harmonic transition-state theory on r2SCAN+rVV10//rev-vdW-DF2 predicts that the reaction N2H4* → 2 NH2* on Mo(321) precovered with 3.6 N(CH3)2 per nm² (1.11 nm² cell) (remark: the same calculation in rev-vdW-DF2 missed its lab check on clean surfaces' barriers) has a log10 k_fwd (s⁻¹) at 200 °C of 8.9, a log10 k_fwd (s⁻¹) at 300 °C of 9.7, a log10 k_fwd (s⁻¹) at 400 °C of 10.3 and a log10 of the reverse rate constant in s⁻¹ at 300 °C, per site at unit coverages of -21.6. harmonic transition-state theory on RPBE//rev-vdW-DF2 predicts that HCOOH* → HCOO* + H* on Ru(10-15) already carrying 5.9 × 10¹⁴ C₂H₅/cm² (slab area 1.35 × 10⁻¹⁴ cm² per cell) (remark: the layer rearranges into a higher form than its reference, and a lower one may exist; the layer has a lower arrangement that the search missed; the search may have missed a lower arrangement of the layer; the reactant is unbound in this method, so this means little) has a log10 k_fwd (s⁻¹) at 200 °C of 11.3, a log10 k_fwd (s⁻¹) at 300 °C of 11.6 and a log10 k_fwd (s⁻¹) at 400 °C of 11.9. harmonic transition-state theory on r2SCAN+rVV10//rev-vdW-DF2 gives CH₃CH(CH₃)OH(a) → CH₃C(CH₃)OH(a) + H(a) on Ir(111) precovered with 1.9 hexafluoroacetylacetonato ligands/nm² (1.61 nm² cell, hfac: hexafluoroacetylacetonate) (remark: the same calculation in rev-vdW-DF2 missed its lab check on clean surfaces' barriers; the barrier may be too low, as DFT didn't follow the whole path; may be too fast, as any rise to the separated fragments isn't counted) a log10 k_fwd (s⁻¹) at 200 °C of 7.1, a log10 k_fwd (s⁻¹) at 300 °C of 8.3 and a log10 k_fwd (s⁻¹) at 400 °C of 9.1. harmonic transition-state theory on optB88-vdW//rev-vdW-DF2 predicts that RhCl(PF₃)₂* → Rh(PF₃)₂* + Cl* on Rh(211) already carrying 7.3 × 10¹⁴ CO/cm² (slab area 1.78 × 10⁻¹⁴ cm² per cell) (remark: the same calculation in rev-vdW-DF2 missed its lab check on clean surfaces' barriers; it may split as it lands; may be too fast, as any rise to the separated fragments isn't counted) has a log10 k_fwd (s⁻¹) at 200 °C of 11.0, a log10 k_fwd (s⁻¹) at 300 °C of 11.2 and a log10 k_fwd (s⁻¹) at 400 °C of 11.4.